Task: estimate the r²SCAN result for BaMg2O3 (space group Immm).
Answer: crystal density 4.90 g/cm3, signed distance to the hull of all other phases (positive above) 46 meV atom⁻¹ and E_coh per atom 5.19 eV per atom

Q: What does r2SCAN+U give for the (010) facet of Y₁₅ScMo₁₆O₄₈ (yttrium scandium molybdenum oxide) (space group Cm) (remark: may be polar)?
A: The surface formation energy is 1.8 J/m2.

Task: estimate the r²SCAN result for FeBe3 (space group Pm-3m).
Answer: net magnetic moment μ 0.4 μB/atom

Q: What does HSE06, as a correction to r2SCAN give for the (100) facet of lutetium oxyorthosilicate (space group C2/c)?
A: The EA (HSE06) is 1.15 eV and the HSE06-calculated ionization energy (IE) is 7.23 eV.

Task: estimate the r2SCAN+rVV10 result for the (110) surface of Ca2Al2O5 (space group Ima2) (remark: about 2.2 eV more on a face of like energy).
Answer: electron affinity (semilocal DFT) -0.14 eV and ionization potential (semilocal DFT) 4.16 eV

Task: estimate the r2SCAN+rVV10 result for the (010) facet of BaAg₂Te₂ (barium silver telluride) (space group Pnma).
Answer: surface formation energy 0.6 J/m2

Q: What does r²SCAN give for Ni₈Pd₃As₄ (nickel palladium arsenide) (space group Fm3̄m)?
A: The atomic volume is 12 Å³ per atom.

Q: What does r²SCAN give for CeAgCd intermetallic (space group P6₃/mmc)?
A: The computed band gap E_g is 0.0 eV.

Task: estimate the r²SCAN result for the (101̄0) facet of HfTa₂GeC₂ (space group P6₃/mmc).
Answer: vacuum work function 3.7 eV

Q: What does r2SCAN, Reuss's bound at 300 K give for Ti₅NbO₁₂ (titanium niobium oxide) (space group C2/m)?
A: The bulk modulus (Reuss bound) at 300 K calculated with r²SCAN is 213.8 GPa.

Q: What does r2SCAN+rVV10 give for La₄As₃S (space group Cmmm)?
A: The formation energy from the elements is -2.0 eV per atom.

Task: estimate the r2SCAN+rVV10 result for CsTbMgTe₃ (cesium terbium magnesium telluride) (space group Cmcm).
Answer: crystal density 5.21 g/cm3 and signed distance to the hull of all other phases (positive above) -9 meV atom⁻¹

Q: What does r²SCAN give for Y₆Bi₁₇NiO₃₆ (yttrium bismuth nickel oxide) (space group P1) (remark: the magnetic order is undecided)?
A: The net magnetic moment μ is 0.1 μB/atom.

Q: What does r2SCAN+U give for CaCo2O4 (space group Pmmn)?
A: The formation energy from the elements is -1.9 eV per atom.

Task: estimate the r²SCAN result for the (112) facet of Zr₂Co₂Ga intermetallic (space group Immm) (remark: on (112), N next to Zr, H to Co and Zr).
Answer: NH₃ dissociation barrier relative to the adsorbed molecule at the r2SCAN level 0.79 eV, transition-state (TS) energy for NH₃ splitting at the r2SCAN level -0.4 eV and NH₃ dissociated-state energy with the fragments next to each other (r2SCAN meta-GGA) -2.12 eV

Q: What does r²SCAN give for rock-salt thorium monoselenide?
A: The formation energy from the elements is -1.7 eV per atom.